Calculated properties

V_Al near the interfaces of SiO$_2$ on polar-terminated Al$_{0.25}$Ga$_{0.75}$N, Al$_{0.25}$Ga$_{0.75}$N side of interface 2, the N-face (000-1) of Al$_{0.25}$Ga$_{0.75}$N facing SiO$_2$, 1.4 Å in, 4 N neighbours
functional: r2SCAN
remark: one site in one model; the defect moves or rebonds away from this site; includes a wider rearrangement of the stack; not converged with the cell's size; the same calculation in HSE06 missed its lab check
(+3/+2) charge transition level above the VBM of Al$_{0.25}$Ga$_{0.75}$N: 0.40 eV
(+2/+1) charge transition level above the VBM of Al$_{0.25}$Ga$_{0.75}$N: 0.54 eV

V_N near the interfaces of Si$_3$N$_4$ on polar-terminated Al$_{0.25}$Ga$_{0.75}$N, within amorphous Si$_3$N$_4$, 1.2 Å from interface 1 (Al$_{0.25}$Ga$_{0.75}$N (0001), metal face, against Si$_3$N$_4$)
functional: TASK
remark: one site in one model; the same calculation in HSE06 missed its lab check
(+1/0) charge transition level above the VBM of Al$_{0.25}$Ga$_{0.75}$N: 2.59 eV
(0/-1) charge transition level above the VBM of Al$_{0.25}$Ga$_{0.75}$N: 2.73 eV